{"formula": "Ge dangling bond backed by two Si and one Ge near the interface of SiO2 on relaxed Si0.5Ge0.5(001)", "case": "1.4 Å into the Si0.5Ge0.5 from interface 1", "xc": "HSE06", "remark": "one site in one model", "total spin moment in charge state -1 [μB]": 0.00, "Ge–Si bond length, the shortest bond of the Ge atom, in charge state -1 [Å]": 2.409, "IAO charge of the Ge atom, charge state -1 [e]": -0.23}
{"formula": "missing O atom near the interface of noncrystalline Al2O3 with the β-Ga2O3(-201) surface", "case": "1.9 Å into the amorphous Al2O3 from interface 2, at a site bonded to 3 Al", "xc": "HSE06", "remark": "one site in one model", "total spin moment in charge state +1 [μB]": 1, "closest Al–Al distance across the vacancy at charge +1 [Å]": 3.07, "maximum on-site spin moment from Hirshfeld partitioning, on Al, charge state +1 [μB]": 0.36}
{"formula": "an O vacancy with added 2 H near the interface of amorphous Al2O3 on amorphous InGa3Zn2O8", "case": "2.6 Å into the amorphous InGa3Zn2O8 from interface 1", "xc": "HSE06", "remark": "one site in one model; the passivant doesn't stay bonded at the defect; its depth differs with its charge", "total spin moment in charge state +4 [μB]": 0.00}
{"formula": "single Se adatom on a freestanding 1T-PtSe2 monolayer", "xc": "HSE06", "remark": "such sites, shapes and spins missed their lab check", "net spin magnetic moment (q = +1) [μB]": 1, "net spin magnetic moment (q = 0) [μB]": 0.0, "net spin magnetic moment (q = -1) [μB]": 1}
{"formula": "N-graphene system (single atom, defect-free sheet, no substrate)", "case": "at the transition state for passing through", "xc": "HSE06-D3(BJ) on r2SCAN+rVV10 geometries", "remark": "bonds of the sheet break open; the spin state depends on the k-mesh", "total m_spin [μB]": 1}
{"formula": "an O vacancy with added 2 Cl near the interface of amorphous SiO2 on amorphous InGaZnO4", "case": "0.8 Å into the amorphous InGaZnO4 from interface 1", "xc": "HSE06", "remark": "one site in one model", "total spin moment in charge state 0 [μB]": 0.00}
{"formula": "Si dangling bond (backed by two O and one Si) with added H near the interface of SiO2 on Si(111)", "case": "1.4 Å into the amorphous SiO2 from interface 1", "xc": "HSE06", "remark": "one site in one model", "total spin moment in charge state 0 [μB]": 0.00}
{"formula": "an N vacancy near the interface of SiO2 on Si3N4", "case": "5.8 Å into the amorphous Si3N4 from interface 1, at a site bonded to 3 Si", "xc": "HSE06", "remark": "one site in one model; the carrier is trapped on other atoms nearby", "total spin moment in charge state +2 [μB]": 1, "closest Si–Si distance across the vacancy at charge +2 [Å]": 2.38, "maximum on-site spin moment from Hirshfeld partitioning, on N, charge state +2 [μB]": 0.59}
{"formula": "interstitial-type H defect near the boundary of non-crystalline Al2O3 on non-crystalline InGaZn4O7", "case": "0.8 Å into the amorphous Al2O3 from interface 1, bonded to 1 O at charge +1, bonded to 1 Ga at charge -1", "xc": "HSE06", "remark": "one site in one model", "total spin moment in charge state +1 [μB]": 0.00, "H–O bond length, the shortest bond of the H atom, in charge state +1 [Å]": 0.968, "IAO charge of the H atom, charge state +1 [e]": 0.40}
{"formula": "vacancy of N beside a vacancy of N in free-standing monolayer h-BN", "xc": "HSE06", "remark": "such sites, shapes and spins missed their lab check", "net spin magnetic moment (q = +2) [μB]": 0.0, "net spin magnetic moment (q = +1) [μB]": 1, "net spin magnetic moment (q = 0) [μB]": 0.0, "net spin magnetic moment (q = -1) [μB]": 1}
{"formula": "H_i near the interface of Si0.75Ge0.25 pseudomorphically grown on Si(001)", "case": "4.1 Å into the Si0.75Ge0.25 from interface 1, bonded to 1 Ge + 1 Si at charge +1, bonded to 1 Si at charge -1", "xc": "HSE06", "remark": "one site in one model", "total spin moment in charge state +1 [μB]": 0.00, "H–Si bond length, the shortest bond of the H atom, in charge state +1 [Å]": 1.56, "IAO charge of the H atom, charge state +1 [e]": -0.12}
{"formula": "a Si dangling bond (backed by two N and one O) near the interface of Si2N2O on Si(001)", "case": "3.5 Å into the amorphous Si2N2O from interface 1", "xc": "HSE06", "remark": "one site in one model", "total spin moment in charge state +1 [μB]": 0.00, "Si–O bond length, the shortest bond of the Si atom, in charge state +1 [Å]": 1.58, "IAO charge of the Si atom, charge state +1 [e]": 1.63}
{"formula": "O-vacancy defect with NH added, near the a-HfO2/a-In2O3 heterointerface", "case": "2.0 Å into the amorphous HfO2 from interface 1", "xc": "HSE06", "remark": "one site in one model; the passivant doesn't stay bonded at the defect", "total spin moment in charge state +3 [μB]": 1, "maximum on-site spin moment from Hirshfeld partitioning, on N, charge state +3 [μB]": 0.49}
{"formula": "an O vacancy with added F near the interface of Al2O3 on GaN(0001)", "case": "0.8 Å into the amorphous Al2O3 from interface 1, the Ga face, (0001), of GaN against Al2O3", "xc": "HSE06", "remark": "one site in one model", "total spin moment in charge state +1 [μB]": 0.00, "F–Ga bond length, the shortest bond of the F atom, in charge state +1 [Å]": 2.002, "IAO charge of the F atom, charge state +1 [e]": -0.46}
{"formula": "phosphorus substituting for sulfur in a free-standing 2H Janus MoSSe single layer", "xc": "HSE06", "remark": "such sites, shapes and spins missed their lab check", "net spin magnetic moment (q = +1) [μB]": 0.0, "nearest-neighbor P–Mo distance in charge state +1 [Å]": 2.32, "Bader charge of the P atom in charge state +1 [e]": -0.35, "net spin magnetic moment (q = 0) [μB]": 1, "nearest-neighbor P–Mo distance in charge state 0 [Å]": 2.37, "Bader charge of the P atom in charge state 0 [e]": -0.39}
{"formula": "missing O atom near the interface of amorphous Hf0.5Zr0.5O2 with amorphous SiO2", "case": "2.7 Å into the amorphous Hf0.5Zr0.5O2 from interface 1, at a site bonded to 2 Hf + 1 Zr", "xc": "HSE06", "remark": "one site in one model", "total spin moment in charge state +1 [μB]": 1, "shortest Zr-Hf distance across the vacancy in charge state +1 [Å]": 3.15, "maximum on-site spin moment from Hirshfeld partitioning, on Hf, charge state +1 [μB]": 0.26}
{"formula": "Si dangling bond (backed by two Si and one O) with B in place of the Si near the interface of Al2O3 on Si(001)", "case": "0.6 Å into the Si from interface 2, the lower (001) face of Si against Al2O3", "xc": "HSE06", "remark": "one site in one model", "total spin moment in charge state -1 [μB]": 1, "B–O bond length, the shortest bond of the B atom, in charge state -1 [Å]": 1.531, "IAO charge of the B atom, charge state -1 [e]": -0.31, "maximum on-site spin moment from Hirshfeld partitioning, on B, charge state -1 [μB]": 0.41}
{"formula": "interstitial-type H defect near the boundary of non-crystalline HfO2 on non-crystalline InGa3Zn2O8", "case": "0.6 Å into the amorphous InGa3Zn2O8 from interface 2, bonded to 1 O at charge +1, bonded to 1 Ga + 1 Hf at charge -1", "xc": "HSE06", "remark": "one site in one model", "total spin moment in charge state -1 [μB]": 0.00, "H–Ga bond length, the shortest bond of the H atom, in charge state -1 [Å]": 1.606, "IAO charge of the H atom, charge state -1 [e]": -0.23}
{"formula": "interstitial-type H defect near the boundary of non-crystalline HfO2 on non-crystalline InGaZnO4", "case": "3.3 Å into the amorphous HfO2 from interface 2, bonded to 1 O at charge +1, bonded to 1 Hf + 1 In at charge -1", "xc": "HSE06", "remark": "one site in one model", "total spin moment in charge state +1 [μB]": 0.00, "H–O bond length, the shortest bond of the H atom, in charge state +1 [Å]": 0.974, "IAO charge of the H atom, charge state +1 [e]": 0.39}
{"formula": "O-vacancy defect with NH added, near the a-Al2O3/a-In3GaZn2O8 heterointerface", "case": "0.4 Å into the amorphous In3GaZn2O8 from interface 1", "xc": "HSE06", "remark": "one site in one model", "total spin moment in charge state +4 [μB]": 0.00}
{"formula": "extra Cu atom in hydrogenated amorphous silicon carbide (SiC:H) with 42% H", "case": "charge -1, mean over cells' lowest sites", "xc": "r2SCAN", "remark": "the glass is a bond-switching model", "N↑ − N↓ [μB]": 0}
{"formula": "one O2 molecule on free-standing monolayer 1H-WSe2 with two Se vacancies, one in each face and as close as they can be", "case": "in its physisorption well", "xc": "RPBE-D3(0) on r2SCAN+rVV10 geometries", "remark": "the molecule can also react with the sheet", "total m_spin [μB]": 2}
{"formula": "Ni on Pd's site in free-standing monolayer PdS2 (pentagonal)", "xc": "HSE06", "remark": "such sites, shapes and spins missed their lab check", "net spin magnetic moment (q = 0) [μB]": 0.0, "nearest-neighbor Ni–S distance in charge state 0 [Å]": 2.21, "Bader charge of the Ni atom in charge state 0 [e]": 0.60, "net spin magnetic moment (q = -1) [μB]": 1, "nearest-neighbor Ni–S distance in charge state -1 [Å]": 2.27, "Bader charge of the Ni atom in charge state -1 [e]": 0.54}
{"formula": "Al_S point defect in suspended monolayer 2H-MoS2", "xc": "HSE06", "remark": "such sites, shapes and spins missed their lab check", "net spin magnetic moment (q = +1) [μB]": 2, "nearest-neighbor Al–S distance in charge state +1 [Å]": 2.53, "Bader charge of the Al atom in charge state +1 [e]": 1.05, "net spin magnetic moment (q = 0) [μB]": 3, "nearest-neighbor Al–Mo distance in charge state 0 [Å]": 2.75, "Bader charge of the Al atom in charge state 0 [e]": 0.82}
{"formula": "Ga dangling bond (backed by three N) with Si in place of the Ga near the interface of Si3N4 on the polar faces of GaN", "case": "0.6 Å into the GaN from interface 1, the Ga face, (0001), of GaN against Si3N4", "xc": "HSE06", "remark": "one site in one model; the defect moves or rebonds away from this site; its depth differs with its charge", "total spin moment in charge state +2 [μB]": 0.00, "Si–N bond length, the shortest bond of the Si atom, in charge state +2 [Å]": 1.744, "IAO charge of the Si atom, charge state +2 [e]": 1.47}
{"formula": "Zr_W point defect in suspended monolayer 2H-WS2", "xc": "HSE06", "remark": "the spin is unsure; may be a broken-symmetry spin state; such sites, shapes and spins missed their lab check", "net spin magnetic moment (q = 0) [μB]": 0.0}
{"formula": "•N≡Ga3 center near the interface of HfO2 on GaN(0001)", "case": "1.3 Å into the GaN from interface 2, the N face, (000-1), of GaN against HfO2", "xc": "HSE06", "remark": "one site in one model", "total spin moment in charge state 0 [μB]": 1, "N–Ga bond length, the shortest bond of the N atom, in charge state 0 [Å]": 1.906, "IAO charge of the N atom, charge state 0 [e]": -0.58, "maximum on-site spin moment from Hirshfeld partitioning, on N, charge state 0 [μB]": 0.74}
{"formula": "O vacancy with 2 N in place of 2 O beside it near the interface of amorphous Al2O3 on amorphous InGaZnO4", "case": "1.2 Å into the amorphous Al2O3 from interface 1", "xc": "HSE06", "remark": "one site in one model", "total spin moment in charge state 0 [μB]": 0.00}
{"formula": "•Si≡Si_3 centre near the interface of Si(001)/SiO2/HfO2", "case": "0.7 Å into the Si from interface 4, the lower (001) face of Si against SiO2", "xc": "HSE06", "remark": "one site in one model", "total spin moment in charge state -1 [μB]": 0.00, "shortest bond length of the Si atom, to Si, charge state -1 [Å]": 2.354, "IAO charge of the Si atom, charge state -1 [e]": -0.34}
{"formula": "V_O near the a-HfO2/1L-MoS2 interface", "case": "1.1 Å into the amorphous HfO2 from interface 1, at a site bonded to 2 Hf", "xc": "HSE06+D3(BJ)", "remark": "one site in one model; the defect moves or rebonds away from this site", "total spin moment in charge state 0 [μB]": 0.00, "closest Hf–Hf distance across the vacancy at charge 0 [Å]": 3.28}
{"formula": "near-interface V_As at the cation-terminated In0.5Ga0.5As(001)/Al2O3 interface", "case": "1.9 Å into the In0.5Ga0.5As from interface 2, the lower cation-terminated (001) face of In0.5Ga0.5As against Al2O3, at a site bonded to 2 Ga + 2 In", "xc": "HSE06", "remark": "one site in one model; the defect moves or rebonds away from this site", "total spin moment in charge state +2 [μB]": 1, "closest In–In distance across the vacancy at charge +2 [Å]": 3.91, "maximum on-site spin moment from Hirshfeld partitioning, on In, charge state +2 [μB]": 0.34}
{"formula": "single Cl atom interacting with a free-standing graphene sheet with one C vacancy", "case": "where it lands", "xc": "HSE06-D3(BJ) on r2SCAN+rVV10 geometries", "total m_spin [μB]": 1}